tetragonal BaCu$_2$O$_4$ in I4$_1$/a, Cl$_\text{O}$ center, 1 out of 16; LAK; M$_{tot}$ per cell 1 Bohr magnetons; largest local magnetic moment (spin contribution) 0.468 Bohr magnetons
trigonal BaIrPtO$_6$ in P312, neutral Pt$_\text{i}$ center, 27-atom simulation cell; r²SCAN; M$_{tot}$ per cell 5 Bohr magnetons; largest local magnetic moment (spin contribution) 0.704 Bohr magnetons
rhombohedral ZnCr$_2$SnO$_6$ in R3, N$_\text{O}$ center (site 2 of 2), 1 out of 24; GGA-PBEsol; M$_{tot}$ per cell 23 Bohr magnetons; largest local magnetic moment (spin contribution) 2.515 Bohr magnetons
rhombohedral LiSc$_2$NbO$_6$ in R3, Mo$_\text{Nb}$ center, 1 out of 4; GGA-PBEsol; M$_{tot}$ per cell 1 Bohr magnetons
double perovskite Sr2AlTaO6 in Fm-3m, Zn substituting for Ta, 1 in 4; GGA-PBEsol (remark: doubtful); M$_{tot}$ per cell 2.962 Bohr magnetons
monoclinic Ba$_2$VPO$_7$ in Cm, neutral Vac$_\text{O}$ center (site 1 of 5), 33-atom simulation cell; GGA-PBEsol; M$_{tot}$ per cell 2 Bohr magnetons; largest local magnetic moment (spin contribution) 1.115 Bohr magnetons
monoclinic EuMoO$_4$ in C2/c, P$_\text{O}$ center, 1 out of 16; GGA-PBEsol; M$_{tot}$ per cell 27 Bohr magnetons; largest local magnetic moment (spin contribution) 6.516 Bohr magnetons
rhombohedral CaNi$_4$O$_8$ in R$\bar{3}$m, P$_\text{O}$ center (site 2 of 2), dopant: P, 3.12%; r²SCAN+rVV10; M$_{tot}$ per cell 6.988 Bohr magnetons; largest local magnetic moment (spin contribution) 1.689 Bohr magnetons